Calculated properties

At the BEEF-vdW level, K$_{2}$TeI$_{4}$ (space group I4/mmm) (remark: without LO-TO splitting) shows an ω$_{max}$(Γ) of 121 cm⁻¹.